Calculated properties

formula  case  theory  remark  adsorption energy E_ads (negative = exothermic) [eV]
Hf(NEtMe)4 adsorbed on amorphous SiO2 with 2.1 OSiMe3 and 2.1 OH per nm²  coverage 0.69 per nm², intact  ωB97M-V//r2SCAN+rVV10  not checked against measurements; one small patch, and a learned potential made the glass; the surface is metastable, as it has a lower form  -1.11